| crystal | case | theory | remark | segregation energy vs. lowest-energy bulk site in Mo (E$_{seg}$ < 0: bound) [eV] |
|---|---|---|---|---|
| interstitial O at the asymmetric 61.9° grain boundary (1 -5 5)/(-7 -1 1) (Σ17) in bcc Mo | site ranked 3 of 60 from the most stable by a learned potential, 0.71 solute atoms per nm² | r²SCAN | not checked against measurements; the solute changed the boundary's structure | -2.18 |